DFT results

Within DFT-r2SCAN, Co4AlGe3 [R3] is found to have a volume of 12.1 Å³/atom.